GGA-PBEsol run on HfTe2 (P-3m1, No. 164) finished: density of states within about 0.2 eV of the Fermi level = 0.316 states/eV per atom, mean Fermi velocity = 5.206 10⁵ m/s
r2SCAN+rVV10 run on W2ReSSe5 (Cm), +3% biaxial strain in the (001) plane, other dimensions held finished: density of states within about 0.2 eV of the Fermi level = 0.535 states/eV per atom
HSE06 run on AgCu (P4/mmm, No. 123) finished: density of states within about 0.2 eV of the Fermi level = 0.223 states/eV per atom, mean Fermi velocity = 15.01 10⁵ m/s
r2SCAN-L run on MnTeS2 (R-3m, No. 166), (0001) in-plane biaxial strain of -1% finished: density of states within about 0.2 eV of the Fermi level = 0.692 states/eV per atom, mean Fermi velocity = 3.892 10⁵ m/s, spin polarisation near the Fermi level = -40.44 %, largest spin moment on one atom = 2.105 μB